Simulation summary

Q: What does r²SCAN on r²SCAN+rVV10 geometries give for a surface Mo atom (bonded to O and 10 Mo, and to Cl of the adsorbate; 1.1 Å below the adsorbate-free surface's top heavy atom; one of 2 alike) beside reacted SiMe3Cl (split into C3H9Si (on O) and Cl (on Mo)) on p(2×1)-O/Mo(110) (0.5 ML, threefold hollow) (coverage 0.89 per nm²) (remark: other products may be lower)?
A: The ground-state Bader charge of Mo is 0.46 e, the net Bader charge of the core-ionized molybdenum atom, core-hole charge included is 0.02 e and the range (max − min) of Mo 3d5/2 shifts over like atoms in the initial-state approximation is 0.08 eV.

Q: What does DFT (r2SCAN) give for Mo_i in amorphous TiO2 (charge +6, mean over cells' lowest sites) (remark: a learned potential made the glass)?
A: The q_Bader(Mo) is 2.83 e and the N↑ − N↓ is 0 μ_B.